Formula & System & Method & Remark & Initial-state contribution to the In 1s binding energy shift from the average over In atoms in the defect-free film [eV] & In 1s BE shift (initial state only, same atom, defective minus pristine) [eV] \\
\hline
low-density a-InGaZnO4 model with ρ = 4.75 g·cm⁻³ & In atom (bonded to 5 O; 2.56 Å from the defect) at an O vacancy (charge +2; the missing O was bonded to 3 In; nearest metals In at 2.2 Å, In at 2.3 Å, In at 2.6 Å, Ga at 3.3 Å and Zn at 3.7 Å) & DFT (r2SCAN) & not checked against measurements; a learned potential made the glass; includes a lasting rearrangement of the glass; without the cell's charged background, about 0.2 eV higher per unit of positive charge; with the core hole its sign may differ & 0.90 & 0.75 \\